DFT results

Crystal, Space group, Case, Method, Remark, Result, experimental value
GaVCGe, P3m1, at 1.5 GPa, DFT-LDA, doubtful, net spin moment 0.17 μB per atom, -
SnGeSi2O8, Pmmm, "+1.5% uniaxial strain along [010], other dimensions held", AM05, -, calculated bandgap 2.09 eV, -
GeSi7C7Sn, P3m1, -0.5% uniaxial strain along [0001], GFN1-xTB (tight binding), -, D(E) averaged from about 0.4 eV below to about 0.4 eV above EF 0.047 states/eV per atom; strain energy 0.233 meV per atom; uniaxial stress (tension positive) -1.601 GPa, -
NbO2, -, sheet, GGA-PBE, -, E_vac − EF 7.05 eV, -
In2CrO6, P-31m, +3% uniaxial strain along [0001], MACE-MPA-0+D3(BJ) (machine-learned potential), -, volume per atom 12.0 A^3/atom, -
Ba3ZrTi2O9, Pmm2, -, MACE-MPA-0 (machine-learned potential), -, volume per atom 14.2 A^3/atom, -
LaCu2Ge2, I4/mmm, at 8 GPa, DFT-LDA, -, volume per atom 16.1 A^3/atom, -
Y3AlN4, P-43m, -, revPBE, -, calculated bandgap 0.74 eV, -
fluorite-type Al2Cu, -, -1% biaxial strain in the (001) plane, EAM (force field), -, lowest zone-center optical phonon frequency (negative if imaginary) 321.3 cm-1, -
SrLaGaO4, I4mm, +2% uniaxial strain along [110], PBE0@PBE, -, calculated lowest direct band-gap energy E_dir 6.178 eV, -
W3MoS8, P-6m2, -4.5% biaxial strain in the (0001) plane, CHGNet 0.3.0+D3(BJ) (machine-learned potential), -, volume per atom 16.7 A^3/atom, -
HfPtS4, P2/m, "+1.5% biaxial strain in the (100) plane, other dimensions held", PBE+D3(BJ), -, strain energy 4.035 meV per atom; half-trace of the in-plane stress tensor (compression negative) 2.324 GPa, -
Cu5Ta3, P-6m2, -, SevenNet-0 (machine-learned potential), without LO-TO splitting, ω_max(Γ) 272 cm-1, -
4H-SiC, P63mc, -, SCAN, -, harmonic average of the effective mass of holes over crystal directions 0.585 m_e, "hole mass 1 m_e (4H, 300 K)"
Sr2ZrTiO6, I4/m, "+1% uniaxial strain along [001], other dimensions held", rigid-ion Morse (force field), -, strain energy 1.146 meV per atom; uniaxial stress (tension positive) 2.747 GPa, -
RuCo, Pm, -, SevenNet-l3i5 (machine-learned potential), -, volume per atom 12.4 A^3/atom, -